- orthorhombic RuW (Amm2): PBE (remark: doubtful: the average over energy may be far from the value at the Fermi level itself, and can even change the other way) D(E) averaged from about 0.4 eV below to about 0.4 eV above EF 0.776 states/eV per atom